Calculated properties

formula	system	theory	remark	result
initially clean Ru(101̄0) after adsorption of 8.7 Cl atoms per nm²	reaction HCl(g) → Cl(surface) + 1/2 H2(g), surface area of 0.92 nm² per cell	r²SCAN+rVV10	this method missed its lab check; r2SCAN+rVV10's magnetism here may be an artefact	integral reaction energy at this coverage, averaged from zero coverage -1.64 eV
α-cristobalite SiO2(101) with 4.9 single silanols per nm²	band of the bend of OH bonded to Si (mixed with the Si-O stretch of OH bonded to Si; motion of the slab's own bonds; one mode per cell) at the reacting site before the step O-H* + Ir(EtCp)(cod) → O-Ir(cod)* + EtCpH (cod = 1,5-cyclooctadiene), 1.6 nm² cell	PBEsol	such values missed their lab check in r2SCAN+rVV10	harmonic wavenumber 991 cm-1
Ga_i near the a-Al₂O₃/a-InGaZn₄O₇ interface	amorphous Al₂O₃ layer, 4.6 Å away from interface 2, bonded to 4 oxygen atom(s) when the charge is +3 and 1 when it is +1	HISS	one site in one model; shallow levels aren't counted; includes a wider rearrangement of the stack; the defect moves or rebonds away from this site; its depth differs with its charge	stable charge state across the a-InGaZn₄O₇ band gap 3 e
(100) germanium with a 2×1 dimer reconstruction and every dimer atom singly H-terminated	etch step (*Ge)2Ge(OH)2 + H2O(g) + NH3(g) → (*Ge)Ge(OH)3 + *GeH + NH3(g) (H2O breaking the Ge-Ge back bond, with NH3 as the proton's relay; once the site has reacted with 1 H2O), simulation cell of 1.28 nm²	r²SCAN+rVV10	-	equilibrium length of the product's new Ge-O bond 1.79 Å; equilibrium length of the product's new Ge-H bond 1.54 Å